Calculated properties

CoSi2(111) without adsorbates, its outer trilayer consisting of one Co plane between two Si planes, surface Si atom (bonded to 4 Co and Si, and to Ti of the adsorbate; 1.5 Å below the adsorbate-free surface's top heavy atom) beside reacted TiBr4 (split into Br3Ti (on Co and Si) and Br (on Co and Si)), at a coverage of 0.91/nm²
functional: r²SCAN+rVV10
remark: other products may be lower
minimum bond distance r_min(Si–Co): 2.24 angstrom
maximum Si–Co bond length: 2.33 angstrom
r(Si-Si): 2.54 angstrom
distance from surface Si to the bonded Ti atom of the adsorbate: 2.83 angstrom